With HSE06 on r2SCAN+rVV10 geometries, we obtain for zinc-substituted zincblende GaN with a cation-site dopant fraction of 6.25% balanced by vacancies at 2.08% of the nitrogen positions (stress-free, one quasi-random Ga45Zn3N47 cell) (remark: not checked against measurements) a ΔE_VBM with respect to the wurtzite phase (aligned at anion sites) of 0.09 eV and a CBM relative to wurtzite CBM (aligned at the anions) of 0.03 eV.

With HSE06 on r2SCAN+rVV10 geometries, we obtain for halite-type GaN with scandium replacing 16.7% of the host cations (stress-free, one quasi-random Ga40Sc8N48 cell) (remark: not checked against measurements) a ΔE_VBM with respect to the wurtzite phase (aligned at anion sites) of 0.50 eV and a CBM relative to wurtzite CBM (aligned at the anions) of -0.60 eV.